## RuAl (Pm-3m), I trapped at a vacancy of Al
r2SCAN+rVV10 on rescaled r2SCAN geometries results
remark: not checked against measurements; the lowest interstitial has a host atom off its site, which may take a high barrier to reach; the small cell strains the interstitial, raising its energy; the lone vacancy reconstructs, with one Ru atom moved from its own site to a site of Al
base-10 logarithm of the number of vacancies per host atom needed to bind half of the iodine atoms at 100 °C: -119.1
base-10 logarithm of the number of vacancies per host atom needed to bind half of the iodine atoms at 400 °C: -65.1
base-10 logarithm of the number of vacancies per host atom needed to bind half of the iodine atoms at 800 °C: -40.1

## titanium monosilicide (TiSi) (No. 62), one I atom captured by the Ti monovacancy
r2SCAN results
remark: not checked against measurements; the lowest interstitial has a host atom off its site, which may take a high barrier to reach; in the undisturbed crystal it would dissolve less, bind to vacancies much more strongly and perhaps move faster; the small cell strains the interstitial, raising its energy
base-10 logarithm of the number of vacancies per host atom needed to bind half of the iodine atoms at 100 °C: -72.6
base-10 logarithm of the number of vacancies per host atom needed to bind half of the iodine atoms at 400 °C: -40.2
base-10 logarithm of the number of vacancies per host atom needed to bind half of the iodine atoms at 800 °C: -25.1